Computed values

compound; system; method; remark; r‡(H–C) for the reacting atoms [Å]; r‡(Hf–O) for the reacting atoms [Å]; r‡(O–H) for the reacting atoms [Å]; r‡(Hf–C) for the reacting atoms [Å]
a-SiO2 with a surface OH coverage of 4.1 per nm²; "reaction O-H* + Hf(MeCp)2Me(OMe) → O-Hf(MeCp)2(OMe)* + CH4 (Hf(MeCp)2Me(OMe) = methoxo(methyl)bis(methylcyclopentadienyl)hafnium) at a full inhibitor layer of acetic acid (bound by AcOH + OH* → C2H3O2* + H2O; 3.4 per nm²), cell footprint 1.45 nm²"; r2SCAN+rVV10; "one patch of a glass that a learned potential made; the slab has a lower form"; 1.42; 3.49; 1.24; 2.51